DFT results

1. tetragonal Rh₂CoSb (100), 3.9 Å film: DFT (LDA) DOS near E_F (about ±0.2 eV) 1.643 states/eV per atom, degree of spin polarisation around E_F -48.18 %, maximum local spin moment 1.768 μ_B
2. HfVO4 [C2/m], Al substituting for V, 1 in 6: DFT-r2SCAN net spin magnetisation per cell 4 μ_B, maximum local spin moment 0.795 μ_B
3. Al1 C2 O6 Rb1 [R-3], V(Al) (q = 0), 40-atom cell, from the pure elements: PET-OMat-S (machine-learned potential) E_f 11.25 eV
4. Mg2 Pd4 Sn3, (001) film, about 9 Å thick ({0001} on the underlying hexagonal axes): DFT-HSE06 calculated E_gap 0.00 eV
5. ScHf3C2S2 [P3m1], (11-20) surface, 8.4 Å film: MACE-MPA-0 (machine-learned potential) surface energy 1.97 J/m^2
6. Bi4 Ga1 Si3 Sn4 [Cm]: DFT-PBEsol E_form 0.20 eV atom⁻¹
7. Br1 H2 I3 Y2 [P3m1], V(I) (q = 0) (site 1 of 3), 32-atom cell: rev-vdW-DF2 calculated maximum bandgap in the neighbourhood of the Fermi energy 1.806 eV, calculated gap between the highest occupied and lowest unoccupied levels 0.642 eV
8. open-framework elemental silicon (Si24) [Cmcm], Co(Si) (site 1 of 3), 1 in 60: r2SCAN+rVV10 energy of substitution 2.23 eV
9. Ag1 Al1 Ga1 Na1 O4 [I-4]: CAM-B3LYP average volume per atom 12.9 Å³ per atom
10. Ti5 Zr1 (10-10) [P-62m], 13.3 Å film: DFT (LDA) work function Φ 3.44 eV
11. C15 TiCo₂ [Fd-3m], Pb(Co), 1 in 16: LDA+SOC DOS near E_F (about ±0.4 eV) 1.552 states/eV per atom, net spin magnetisation per cell 0.019 μ_B, maximum local spin moment 0.005 μ_B
12. L12 Co₃Pd: EAM (force field) bulk modulus K 174 GPa
13. Bi1 Sc2 Te1 (11-20) [R-3m], 6.2 Å film: DFT-PBEsol work function Φ 3.74 eV
14. Al1 Ga1 O2 [R-3m]: DFT-PBEsol DOS near E_F (about ±0.4 eV) 0.050 states/eV per atom
15. Al6 Au1 Ba1 [P4/mmm], Sn(Al) (5-fold site), 1 in 24: DFT (LDA) (remark: doubtful: it includes the strain energy of another functional's geometry) energy of substitution -0.22 eV
16. Mg4LaGa3 [P4/mmm]: DFT-r2SCAN DOS near E_F (about ±0.4 eV) 0.322 states/eV per atom